Calculated properties

CsAlTiO4 in C2/m by r²SCAN+rVV10 -> modulus of rigidity 26 GPa, modulus of elasticity in tension 65 GPa
P3H5F10 in P1 by r²SCAN+D4 -> magnetic moment 0.00 μB per atom
CsCrVF<sub>6</sub> in #74 by r²SCAN+U -> calculated band-gap energy 0.00 eV
LiCaYF<sub>6</sub> in #15 by the RPA on formation and cohesion (on PBEsol's orbitals) -> E<sub>f</sub> (RPA) -3.96 eV per atom, RPA cohesive energy 5.14 eV per atom